DFT results

crystal & symmetry & theory & net magnetic moment μ [μB/atom] & lab value \\
\hline
CuMg3SbF5 & Pmn21 & r2SCAN+rVV10 & 0.00 & - \\
MnRhZrO$_{5}$ & Pbam & r2SCAN+U & 0.50 & - \\
rocksalt CoO & Fm-3m & r2SCAN+U & 0.00 & - \\
Mg$_{2}$In$_{5}$Sb$_{7}$ & Imm2 & r2SCAN+rVV10 & 0.00 & - \\
BaAl$_{2}$Ge & Pm & r2SCAN & 0.00 & - \\
LaBiRuO$_{5}$ & P-1 & r2SCAN+rVV10 & 0.00 & - \\
SrSnO$_{2}$ & P2$_{1}$/c & r2SCAN & 0.00 & - \\
Ti$_{2}$TaN$_{2}$ & Cmce & r2SCAN & 0.00 & - \\
Mn$_{2}$Fe$_{5}$GaN$_{8}$ & Cmm2 & r2SCAN & 0.19 & - \\
CaAl2HfO6 & Pnnm & r2SCAN & 0.00 & - \\
Al2O2(CO3) & Pca21 & HSE06+D3 & 0.00 & - \\
Th$_{2}$OsS & Cmcm & r2SCAN & 0.00 & - \\
CuCr$_{4}$VS$_{8}$ & R3m & r2SCAN & 1.00 & - \\
Cs2SbICl5 & P4/mmm & HSEsol & 0.00 & - \\
Lu2MnVO6 & P21/c & r2SCAN+U & 0.60 & - \\
Ca2ScSbO6 & P21/c & r2SCAN & 0.00 & - \\
YPS$_{4}$ & P2$_{1}$/c & r2SCAN+rVV10 & 0.00 & - \\
Zr$_{4}$Sb$_{2}$O$_{13}$ & P1 & r2SCAN & 0.00 & - \\
Sr$_{2}$Mg$_{3}$S$_{5}$ & Pmn2$_{1}$ & r2SCAN & 0.00 & - \\
TaMoO & P21/c & r2SCAN & 0.00 & - \\
Hf$_{3}$V$_{8}$Mn & P-4m2 & PBEsol & 0.00 & - \\
Y3BiO6 & R-3 & r2SCAN+rVV10 & 0.00 & - \\
Ti$_{3}$PtP$_{2}$ & P-6m2 & r2SCAN+rVV10 & 0.00 & - \\
Al$_{2}$HfS$_{5}$ & R3m & r2SCAN+rVV10 & 0.00 & - \\
Na4Li8Sn3Te2S10 & C2 & HSEsol & 0.00 & - \\
CdZnSn$_{2}$Sb$_{4}$ & I-42m & r2SCAN+rVV10 & 0.00 & - \\
LiCuP$_{2}$N$_{4}$ & I-4 & r2SCAN & 0.00 & - \\
LaGaMoO$_{6}$ & P2$_{1}$/m & r2SCAN & 0.00 & - \\
BiRu$_{2}$O$_{5}$ & P-1 & r2SCAN+rVV10 & 0.00 & - \\
Na$_{4}$AlNH$_{4}$ & R3m & r2SCAN+rVV10 & 0.00 & - \\
Cr23C6-type Co$_{20}$Al$_{3}$B$_{6}$ & - & r2SCAN & 0.80 & saturation moment per atom = 0.41 μB (Cr23C6 type) \\
BaCr$_{2}$Te$_{4}$ & Pnma & r2SCAN+rVV10 & 0.00 & - \\